DFT results

## tetragonal YPtZnAl2 (100) surface (space group I4mm), slab thickness = 12.2 Å
r²SCAN results
E_surf: 1.53 J/m²

## monoclinic InAl5 (space group P2/m)
r²SCAN results
volume per atom: 17.5 Å³/atom

## CaHgI2 (space group R-3m)
PBEsol results
remark: doubtful: it relaxed to a cell whose proportions differ from the given one's by over 8%
wavenumber of the lowest-lying optical phonon at the Brillouin zone centre (negative if imaginary): 18.51 1/cm

## RuIr7 (space group Fm-3m), Pt substituting for Ir (next to 12 Ir), 1 in 28
HSE06 results
mean density of states in a window of roughly ±0.4 eV centred on E_F: 0.722 states/eV per atom

## cubic VAl12 (space group Im-3)
LAK results
mean density of states in a window of roughly ±0.4 eV centred on E_F: 0.476 states/eV per atom

## orthorhombic PtNi5Al6 (space group Cmmm), neutral Ni-site vacancy (V_{Ni}) (site 3 of 3), 36-site supercell
r²SCAN results
mean density of states in a window of roughly ±0.4 eV centred on E_F: 0.401 states/eV per atom

## orthorhombic TiCo (space group Pnma), neutral Co-site vacancy (V_{Co}), 32-atom cell, Co-rich growth conditions
BEEF-vdW results
remark: doubtful: it includes the strain energy of another functional's geometry
defect formation energy: 1.58 eV

## orthorhombic TiIr2 (space group Pnma)
PBEsol results
length of lattice vector a: 5.397 Å
length of lattice vector b: 3.862 Å
lattice constant c: 8.243 Å
ρ: 16.71 g/cm3
mean NN distance: 2.658 Å
mean separation ⟨d⟩ between iridium and its 12 closest neighbors: 2.721 Å

## sanguite (KCuCl3) (space group P21/c)
PBEsol+D3(BJ) results
remark: not the ground state
magnetic moment per atom: 0.02 μ_B/atom

## Ti4TaCo5 (space group P4/mmm), (101) surface, 11.4 Å film
BEEF-vdW results
magnetic moment per atom: 0.48 μ_B/atom

## monoclinic Au6ZnGa (space group C2/m), neutral Au-site vacancy (V_{Au}) (next to 8 Au, 2 Ga and 2 Zn), 32-site supercell
HSE06 results
remark: doubtful
mean density of states in a window of roughly ±0.4 eV centred on E_F: 0.224 states/eV per atom

## Ti8CN4 (space group P-4m2), Hf substituting for Ti (site 4 of 4), 1 in 16
r²SCAN results
mean density of states in a window of roughly ±0.4 eV centred on E_F: 0.498 states/eV per atom